* N$_3$Y$_2$Zr(10$\bar{1}$0) surface (P$\bar{3}$m1), 11.6-Å-thick slab: DFT (LDA) density of electronic states g(E) within roughly 0.2 eV on either side of the Fermi level 0.278 states/eV per atom
* KZrSe<sub>2</sub>F (010) surface (P2<sub>1</sub>/m), film thickness 5.7 Å: HLE16 ionisation energy 5.9 eV
* CsRbPdH4 (P-4n2): WC (remark: doubtful: it includes the strain energy of another functional's geometry) ΔH$_{mix}$ relative to Cs$_2$PdH$_4$ (P42/mnm) and Rb$_2$PdH$_4$ (P42/mnm) 5.019 meV per atom
* BiPt$_2$Sn (P$\bar{6}$m2): SevenNet-l3i5 (machine-learned potential) incompressibility 115 GPa
* Mo$_2$Nb$_3$Ru(010) surface (Cmmm), 20.2-Å-thick slab: DFT (r2SCAN) density of electronic states g(E) within roughly 0.2 eV on either side of the Fermi level 0.649 states/eV per atom
* KNi2Sb2P2 (Immm): MACE-MPA-0 (machine-learned potential) Voigt–Reuss–Hill shear modulus 15.39 GPa, modulus of elasticity (Hill average) 41.40 GPa, Voigt-Reuss-Hill Poisson ratio ν$_{VRH}$ 0.345, polycrystalline longitudinal elastic wave velocity v$_l$ 3.688 km/s, aggregate shear-wave velocity V$_S$ 1.796 km/s, Debye temperature from elastic constants 211.3 K
* Co$_3$Ni$_2$Pt$_4$(100) surface (C2/m), 7.8-Å-thick slab: DFT (r2SCAN) density of electronic states g(E) within roughly 0.2 eV on either side of the Fermi level 0.832 states/eV per atom, DOS spin polarization near E$_F$ -56.40 %, largest on-site spin moment 2.202 Bohr magnetons
* Sb$_2$SiV$_4$ (C2/c), silicon-site gallium ($\mathrm{Ga_{Si}}$), 1 of 4 replaced: r2SCAN+D3(BJ)+SOC density of electronic states g(E) within roughly 0.4 eV on either side of the Fermi level 0.757 states/eV per atom
* NbTa$_2$ (I4/mmm): MACE-MPA-0 (machine-learned potential) elastic tensor component C$_{44}$ 21.29 GPa, Voigt-Reuss-Hill Poisson ratio ν$_{VRH}$ 0.430, polycrystalline longitudinal elastic wave velocity v$_l$ 4.004 km/s, aggregate shear-wave velocity V$_S$ 1.404 km/s, Debye temperature from elastic constants 180.3 K
* SbSr$_2$ (I4/mmm), antimony-site gallium ($\mathrm{Ga_{Sb}}$), 1 of 10 replaced: SCAN total spin magnetic moment of the cell 2 Bohr magnetons, largest on-site spin moment 0.191 Bohr magnetons
* GeO$_8$Si$_2$Sn (P$\bar{4}$), neutral vacant oxygen site ($\mathrm{Va_{O}}$) (next to 1 Si), cell size N$_{atoms}$ = 24: hybrid DFT (HSE06) largest displacement magnitude among host-lattice atoms 0.529 Å
* Hg$_{19}$Rb$_5$ (I4/m), neutral vacant rubidium site ($\mathrm{Va_{Rb}}$) (16-fold site), cell size N$_{atoms}$ = 24: vdW-DF-C09 density of electronic states g(E) within roughly 0.4 eV on either side of the Fermi level 0.310 states/eV per atom
* S$_8$Sn$_2$TiV (P2/m): HSE06+D3(BJ) largest on-site spin moment 1.039 Bohr magnetons
* Mg5Au3 (I4/mcm): DFT (LDA) density of electronic states g(E) within roughly 0.4 eV on either side of the Fermi level 0.274 states/eV per atom
* Pd$_7$Ti(100) surface (I4/mmm), 9.7-Å-thick slab: vdW-DF3-opt2 work function 5.1 eV
* MnO$_6$SrTe(11$\bar{2}$0) surface (P312), 10.2-Å-thick slab: hybrid DFT (HSE06) magnetic moment 0.3 μ_B/atom
* C$_2$N$_4$Si (Pn$\bar{3}$m): DSH calculated largest energy gap near the Fermi level 7.666 eV, calculated HOMO-LUMO energy gap ΔE$_{HL}$ 7.666 eV
* InPt$_8$ (I4/mmm): N12 cell volume per atom 16 Å³ per atom
* Ga$_4$In$_2$S$_3$Te$_3$, two-dimensional (2D) nanosheet: r2SCAN+D3(BJ) (remark: doubtful) ionisation energy 5.8 eV
* BaCrCuTe$_3$(010) surface (P2$_1$/m), 8.4-Å-thick slab: DFT (PBEsol) work function 3.9 eV
* InPd$_6$Sb (P$\bar{6}$m2), indium-site gallium ($\mathrm{Ga_{In}}$), 1 of 6 replaced: hybrid DFT (HSE06) density of electronic states g(E) within roughly 0.4 eV on either side of the Fermi level 0.299 states/eV per atom
* Bi$_3$PPd$_8$ (Cm): hybrid DFT (HSE06) density of electronic states g(E) within roughly 0.4 eV on either side of the Fermi level 0.276 states/eV per atom
* CdS$_2$Zn(100) surface (P$\bar{4}$m2), 13.8-Å-thick slab: DFT (PBEsol) EA 4.3 eV
* AlCoCu (F$\bar{4}$3m): DFT (LDA) density of electronic states g(E) within roughly 0.4 eV on either side of the Fermi level 1.067 states/eV per atom